Simulation summary

Task: estimate the r²SCAN+rVV10//rev-vdW-DF2 result for solid Ru(C5Me5)(CO)2Cl (molecular solid, space group P-1, 2 f.u. per primitive cell, ordered approximation to the disordered crystal) (remark: the same calculation in rev-vdW-DF2 missed its lab check on differences between like compounds).
Answer: static-lattice sublimation energy 122.9 kJ/mol and ΔH_sub(298 K) 117.8 kJ/mol

Task: estimate the DD-PBE0 on HSE06 geometries result for the Li interstitial next to a substitutional Au atom in Si (charge 0, spin 1, about C3v symmetry, nucleus: Li with 9 Si at 2.47 to 2.76 Å and 1 Au at 2.48 Å, part of the defect, 2.48 Å from the atom with the most spin) (remark: the ground state is unsure).
Answer: contact hyperfine coupling to the lithium-7 nucleus -0.97 MHz, lithium-7 axial hyperfine parameter (A∥ − a_iso)/2 0.14 MHz, nuclear quadrupole coupling constant of lithium-7 0.14 MHz and Voronoi atomic spin population ρ 0.032 electrons

Q: What does r²SCAN+rVV10 give for the etch step ClF3(g) → ClF2 (on 1 S and 1 Zn) + F (on 1 Zn) (ClF3 breaking its Cl-F bond) on clean ZnS(110) in the B3 (zinc-blende) structure (1.22 nm² slab cell) (remark: not checked against measurements; a barrierless path may exist)?
A: The forward activation barrier starting from the adsorbed reactant is 0.08 eV, the energy of the TS referenced to the separated reactants is -1.15 eV and the backward reaction barrier is 0.34 eV.

Task: estimate the DD-r²SCAN result for a C-for-O substitution in rutile SnO2 (total magnetic moment 0 μB for q = 0 and 1 μB for q = -1) (remark: one charge is never the lowest (negative U); a lower electronic state was found; such values missed their lab check).
Answer: vertical emission energy for radiative capture of an electron by the defect in charge state 0 0.54 eV, vertical photoionisation energy for electron release from charge state -1 2.26 eV, vertical optical emission energy, defect to valence band, charge -1 before capture 1.73 eV and vertical optical ionization energy, hole to the valence band, initial charge state 0 3.45 eV